Pb<sub>2</sub>BiNbO<sub>6</sub> [C2/m]; hybrid DFT (HSE06); theoretical energy band gap: 2.74 eV
YSc<sub>2</sub>AlN<sub>4</sub> [R-3m], at 6 GPa; DFT (r2SCAN); lowest zone-center optical phonon frequency (negative if imaginary): 144.2 cm⁻¹
K<sub>2</sub>Tl<sub>3</sub>InBr<sub>6</sub> [C2]; DFT-PBEsol (remark: doubtful); m<sub>e</sub>*: 0.53 mₑ
SrCo3Ga2 [P6/mmm]; vdW-DF-cx; electronic density of states near the Fermi level (within about 0.4 eV): 1.238 states/eV per atom; spin polarisation in the vicinity of the Fermi level: -50.58 %; highest spin moment of any atom: 0.662 μB
ordered Cd<sub>0.75</sub>Hg<sub>0.25</sub>S<sub>0.75</sub>Te<sub>0.25</sub> [R3m]; PET-OMAD-S (machine-learned potential); bulk modulus B<sub>0</sub>: 53 GPa
Ga<sub>6</sub>As<sub>5</sub>Sb [P-4m2], using the Al<sub>6</sub>As<sub>5</sub>Sb cell parameters; B3PW91; theoretical energy band gap: 1.22 eV
HfTiMnAu [P4mm]; PET-OMat-S (machine-learned potential) (remark: without LO-TO splitting); ω<sub>max</sub>(Γ): 286 cm⁻¹
MgCaGe2P4 [I-4]; AM05 (remark: doubtful: it includes the strain energy of another functional's geometry); formation energy per atom: -0.35 eV per atom